First-principles data

Neutral vanadium on the Ni site (site 1 of 3) in VNi₇ in P6̄m2, No. 187 (24-atom cell) was studied in optB86b-vdW, where its DOS near E_F (about ±0.4 eV) equals 1.272 states/eV per atom.
Within PBEsol, the point defect Sb_{Sn} (site 2 of 3) in AuCu₅Sn₆ in P3̄m1, No. 164 (16.7% Sb) is found to have a DOS near E_F (about ±0.4 eV) of 0.355 states/eV per atom.
Within r2SCAN, the point defect Hg_{Ga} (14-fold site) in Ir₃PtGa₄ in P4/mmm, No. 123 (1 in 16) is found to have a DOS near E_F (about ±0.4 eV) of 0.249 states/eV per atom.
A neutral As interstitial in La8AsTe4S3 in R-3m (32-atom cell) was studied in HSE06, where its DOS near E_F (about ±0.4 eV) equals 0.334 states/eV per atom.
Within optB88-vdW, the point defect Nb_{Ti}[0] (next to 6 N) in Ti₂Nb₂CN₃ in P4/mmm, No. 123 (32-atom cell) is found to have a DOS near E_F (about ±0.4 eV) of 0.447 states/eV per atom.
Within r2SCAN, Sb substituting for Pd (site 2 of 2) in TiAl3-type Pd3In in I4/mmm (16.7% Sb) is found to have a DOS near E_F (about ±0.4 eV) of 0.370 states/eV per atom.
The point defect In_{Zn} in Ba₃Sr₃AgZn₂ in P31m, No. 157 (1 in 6) was studied in PBEsol, where its DOS near E_F (about ±0.4 eV) equals 1.171 states/eV per atom.
Within HISS, the point defect Ir_{Al} in B20 PtAl in P2₁3, No. 198 (1 in 32) is found to have a DOS near E_F (about ±0.4 eV) of 0.188 states/eV per atom.
The point defect Sn_{Nb} (6-fold site) in Nb₃B₂ in P4/mbm, No. 127 (1 in 18) was studied in PBEsol, where its DOS near E_F (about ±0.4 eV) equals 0.346 states/eV per atom.
Within PBEsol, Ti₂V₃Fe in R3̄m, No. 166 is found to have a DOS near E_F (about ±0.4 eV) of 1.090 states/eV per atom.
The point defect Al_{Ga} in VFe₆Ga in P4/mmm, No. 123 (1 in 4) was studied in PBEsol (remark: doubtful), where its DOS near E_F (about ±0.4 eV) equals 0.898 states/eV per atom, its spin polarization around the Fermi energy equals -2.04 %, its net spin magnetic moment per cell equals 36.79 μ_B and its largest atomic spin magnetic moment equals 2.387 μ_B.
Within MS-B86bl, permingeatite (Cu₃SbSe₄) is found to have a DOS near E_F (about ±0.4 eV) of 0.336 states/eV per atom.
Ag₈As in I4/mmm, No. 139 was studied in HSE06, where its DOS near E_F (about ±0.4 eV) equals 0.249 states/eV per atom.
Within LDA, the point defect Hᵢ[0] in Mg₃HfNi₄ in P4/mmm, No. 123 (32-atom cell) is found to have a DOS near E_F (about ±0.4 eV) of 0.580 states/eV per atom.
Within GAM, the point defect As_{Se} in Cu₂HgSnSeTe₃ in Cm, No. 8 (1 in 4) is found to have a DOS near E_F (about ±0.4 eV) of 0.280 states/eV per atom.
Within WC, L1₂-ordered Pt₃Ag is found to have a DOS near E_F (about ±0.4 eV) of 0.904 states/eV per atom.